Calculated properties

Compound & Space group & Case & Functional & Remark & Result & measured \\
\hline
Fe4Ni & I4/mmm & - & DFT-PBE & - & spin polarization near EF -59.14 %; maximum local spin moment 2.712 Bohr magnetons & - \\
cubic Mo₆IrNi & Pm3̄ & - & DFT-PBE & - & cell parameter a 4.939 angstrom; crystal density 11.39 g/cm^3; mean nearest-neighbour (NN) spacing 2.524 angstrom; average distance between Ir and its 12 nearest neighbours 2.767 angstrom & - \\
hexagonal Fe₂SeTe & P6̄m2 & (112̄0) slab, 8.0-Å-thick slab & DFT-PBE & - & γ_surf 0.5 J/m2 & - \\
tetragonal YSc₂InN₄ & I4̄m2 & (100) slab, 11.6-Å-thick slab & PW91 & doubtful: it includes the strain energy of another functional's geometry & γ_surf 1.0 J/m2 & - \\
orthorhombic K₂Te & Immm & with +1% equibiaxial strain applied parallel to (110) & HSE06@PBE & - & calculated largest energy gap near the Fermi level 2.795 eV; calculated HOMO-LUMO gap 2.795 eV & - \\
rhombohedral LaGaO3 & R-3c & Zn substituting for Ga, 1 in 6 & DFT-PBE & - & ΔE_sub 2.8 eV & - \\
orthorhombic CaCl2 & Pnnm & (001) surface, 4.1 Å film & rSCAN & - & calculated bandgap energy 6.2 eV & bulk CaCl2 (Pnnm): band gap 10.5 eV (single crystal, XPS and quantum yield) \\
rhombohedral MgCdSe₂ & R3m & (112̄0) slab, 8.5-Å-thick slab & MACE-MPA-0+D3(BJ) (machine-learned potential) & - & γ_surf 0.5 J/m2 & - \\